DFT results

Within r2SCAN on HSE06 geometries, a Be dopant on a Ga site paired with a Be dopant on a Ga site in beta-Ga₂O₃ (C2/m) (charge -1, spin 1/2, on the Ga site with 4 O at a mean 1.84 Å and the Ga site with 4 O at a mean 1.84 Å, about Cs symmetry, nucleus: Ga with 6 O at 1.94 to 2.06 Å, 3.22 Å from the atom with the most spin) is found to have a ⁶⁹Ga quadrupole coupling constant of 7.31 MHz and a Voronoi spin population of the atom of -0.001 electrons.
A Fe dopant on a Ga site paired with the N self-interstitial in wurtzite GaN (charge 0, spin 2, about Cs symmetry, nucleus: Ga with 4 N at 1.93 to 1.96 Å, 3.18 Å from the atom with the most spin, mean of 2 alike) was studied in PBEsol on HSE06 geometries, where its ⁶⁹Ga quadrupole coupling constant equals -4.19 MHz and its Voronoi spin population of the atom equals 0.009 electrons.